Formula; Space group; Method; Cell volume per atom [Å^3/atom]
YRh₂Al; Fm-3m, No. 225; r²SCAN; 17
Sr₂LaF₇; R3m, No. 160; r²SCAN; 15
ordered W₀.₂₅Mo₀.₇₅; P2/m, No. 10; r²SCAN; 16
Sb₂AsTe; R-3m, No. 166; r²SCAN+rVV10; 27
La₂PdZn₂; C2/m, No. 12; r²SCAN; 24
HgRe₂O₈; P-3, No. 147; r²SCAN+rVV10; 17
Nb2V2CoNi; Amm2; r²SCAN; 14
La₆Mg₂CoNi; I4/m, No. 87; r²SCAN; 32